Simulation summary

Compound; Theory; Remark; Result
glassy 82.4TiO2–17.6Nb2O5 (mol%); r2SCAN+rVV10; a learned potential made the glass; "harmonic heat capacity (100 K) 0.224 J/(g K); harmonic heat capacity (150 K) 0.356 J/(g K); harmonic heat capacity (200 K) 0.460 J/(g K); harmonic heat capacity (250 K) 0.539 J/(g K); harmonic heat capacity (300 K) 0.597 J/(g K); harmonic heat capacity (400 K) 0.674 J/(g K)"
glassy 59.4SnO2–21.2In2O3–19.4GeO2 (mol%); r2SCAN+rVV10; a learned potential made the glass; "mean Born charge (Ge) 3.66 e; mean Born charge (In) 3.38 e; mean Born charge (O) -2.07 e; mean Born charge (Sn) 4.11 e"
amorphous As38Ge26Se36; r2SCAN+rVV10; "a learned potential made the glass; its conductivities tend to be high"; "Cahill-Pohl minimum thermal conductivity at 300 K 0.33 W/(m K); Cahill-Pohl minimum thermal conductivity at high temperature 0.34 W/(m K); longitudinal speed of sound 2.63 km/s; transverse speed of sound 1.45 km/s"
amorphous Si77Zn23 oxide; r2SCAN+rVV10; "a learned potential made the glass; the cells have voids"; density 2.65 g/cm³
glassy Hf0.74Si0.26O0.938N0.708; r2SCAN+rVV10; "a learned potential made the glass; this method failed its lab check; its conductivities tend to be low"; "Allen-Feldman thermal conductivity (100 K) 0.344 W/(m K); Allen-Feldman thermal conductivity (150 K) 0.471 W/(m K); Allen-Feldman thermal conductivity (200 K) 0.573 W/(m K); Allen-Feldman thermal conductivity (250 K) 0.652 W/(m K); Allen-Feldman thermal conductivity (400 K) 0.789 W/(m K); Allen-Feldman thermal conductivity (500 K) 0.834 W/(m K)"
glassy 78HfO2–22BaO (mol%); r2SCAN+rVV10; a learned potential made the glass; density 8.19 g/cm³
glassy 57.1SiO2–33BaO–9.9B2O3 (mol%); r²SCAN; a learned potential made the glass; static dielectric constant 7.386
glassy 42.9In2O3–30ZnO–27.1HfO2 (mol%); r2SCAN with HSE06's shift; a learned potential made the glass; refractive index at 633 nm 2.094